DFT results

* Cs2CuAuI6 (I4/mmm), (100) surface, 8.1 Å film: r2SCAN+D4 ionization potential 6.12 eV
* orthorhombic Ba$_{3}$SiI$_{2}$ (010) surface (Fddd, no. 70), 6.9 Å film: DFT (r2SCAN) ionization potential 2.54 eV
* monoclinic Cs$_{2}$Cd$_{2}$OSe$_{2}$ (010) surface (C2/m, no. 12), 8.7 Å film: DFT (r2SCAN) ionization potential 4.49 eV
* LiCl (lithium chloride), slab cut parallel to the (110) plane, about 12 Å thick, with Na for the outermost Li: MS-PBEl ionization potential 5.19 eV
* monoclinic TlGeF$_{2}$Br (P2$_{1}$/m, no. 11), free-standing 2D crystal, 3 layers: HISS+SOC ionization potential 6.67 eV
* SrZnAsF, slab cut parallel to the (100) plane, about 8 Å thick, with Sb for the outermost As: vdW-DF2 ionization potential 3.50 eV
* Hg2Zn2S3Te (P3m1), (11-20) surface, 8.1 Å film: DFT (r2SCAN) ionization potential 5.55 eV
* cubic CaZrF6 (Fm-3m), (001) surface, 12.8 Å film: HSE03 ionization potential 10.82 eV
* TiS$_{2}$I$_{2}$, vanadium on the Ti site in a sheet, 1 in 8: r2SCAN+D3(BJ) ionization potential 6.05 eV
* tetragonal NaLiTe (sodium lithium telluride) (P4/nmm, no. 129), (100) face, 6.7 Å film: hybrid DFT (HSE06) ionization potential 5.07 eV
* monoclinic Al$_{6}$AsSb$_{5}$ (100) surface (C2, no. 5), 19.3 Å film: DFT (PBEsol) ionization potential 4.92 eV
* delafossite ScCuO2 (R-3m), (11-20) surface, 6.4 Å film: hybrid DFT (HSE06) ionization potential 5.11 eV
* FeGeO$_{3}$ clinopyroxene (001) surface, 10.0 Å film: r2SCAN+rVV10 ionization potential 4.64 eV
* orthorhombic Cd$_{2}$HgS$_{2}$Se (010) surface (Imm2, no. 44), 6.3 Å film: mBEEF ionization potential 5.89 eV
* orthorhombic RbAgO$_{2}$ (rubidium silver oxide) (Cmcm, no. 63), (100) face, 7.0 Å film: DFT-LDA ionization potential 4.21 eV
* Cu2FeAlO4 (P-3m1), (10-10) surface, 9.8 Å film: hybrid DFT (HSE06) (remark: doubtful: this k-mesh is coarse for a metal) ionization potential 5.62 eV